Calculations on o-MnTbO3 with r2SCAN+U yield an average Bader charge of Tb of 2.20 e, an average Bader charge of Mn of 1.80 e and an average Bader charge of O of -1.33 e.
Calculations on TiTaB4 (titanium tantalum boride) [I-4m2, no. 119] with r2SCAN meta-GGA yield a NN B–B separation of 1.74 Å, a Ti–B nearest-neighbor distance of 2.36 Å and a Ta–B nearest-neighbor distance of 2.38 Å.
With HSE06 hybrid DFT, we obtain for Fe2Ti2O7 (iron titanium oxide) [C2/m, no. 12] a calculated minimum direct band gap of 3.71 eV.
Calculations on intermetallic V6MnAl [Pm-3, no. 200] with r2SCAN meta-GGA yield an absorption cross section per particle volume (C_abs/V) for a small sphere immersed in water, 400 to 700 nm of 12 μm²/μm³ and an absorption cross section per particle volume (C_abs/V) for a small sphere immersed in water, 700 to 1350 nm of 2.8 μm²/μm³.
With r2SCAN meta-GGA, we obtain for VCo2Ni5 [Fmm2] a magnetic moment at the V site of -0.86 μ_B and a magnetic moment at the Co site of 1.96 μ_B.
Calculations on intermetallic La3MgCo [Pm-3m, no. 221] with r2SCAN meta-GGA yield a Drude plasma frequency of 4.32 eV, a √⟨v_F²⟩ of 4.43 ×10⁵ m/s and an interconnect figure of merit ρλ of 12.0 ×10⁻¹⁶ Ω m².
Calculations on CuAu4Al3 [I4/mmm] with r2SCAN meta-GGA yield an energy width ΔE of the hyperbolic window of 0.00 eV and an avg. Im ε_inter for λ from 800 to 2500 nm of 40.
Calculations on intermetallic ZrTi3Pd2 [P4mm, no. 99] with r2SCAN meta-GGA yield an unscreened free-carrier plasma energy ħω_p of 3.74 eV, a minimum unscreened plasma energy over polarizations of 2.89 eV, an energy of the lowest-lying plasmon of 11.97 eV, a plasmonic quality factor −ε_1/ε_2 at 633 nm of 0.25, a total solar absorptance of an opaque surface of 38 % and a luminous transmittance T_lum for a 10 nm thin film of 17 %.